Simulation summary

polar orthorhombic (Pca2_1) HfO<sub>2</sub>, Sc on 6.25% of cation sites, compensating O vacancies on 1.56% of O sites, uncompensated O vacancies on 1.56% of O sites, 0 GPa, Hf<sub>30</sub>Sc<sub>2</sub>O<sub>62</sub> quasirandom supercell, single configuration, single domain, 1-axis on the long axis, 3-axis on the polarization vector as defined from cubic fluorite by DFT (r2SCAN) (remark: not checked against measurements) -> elastic stiffness C<sub>44</sub> 89 GPa, elastic stiffness C<sub>55</sub> 85 GPa, elastic stiffness C<sub>66</sub> 122 GPa